Calculated properties

## a-InGaZnO₄ model prepared by cooling at 270 K/ps, O atom (neighbours Ga at 1.91 Å (which has 4 O), Ga at 1.91 Å (3 O), Zn at 2.06 Å (4 O), In at 2.39 Å (6 O); 3.64 Å from the defect) at an O vacancy holding one H (charge 0; as H on metal; the missing O was bonded to 1 In, 1 Ga and 2 Zn; nearest metals Ga at 1.8 Å, Zn at 2.1 Å, In at 2.4 Å, Zn at 2.6 Å and Ga at 2.6 Å)
HSE06 on r2SCAN geometries results
remark: not checked against measurements; a learned potential made the glass; this form is never the stable one in HSE06
¹⁷O isotropic hyperfine coupling constant: -29.1 MHz
smallest-magnitude ¹⁷O A-tensor principal component: -19.4 MHz
intermediate-magnitude principal component of the oxygen-17 hyperfine interaction: -19.5 MHz
principal ¹⁷O hyperfine coupling constant of largest magnitude: -48.5 MHz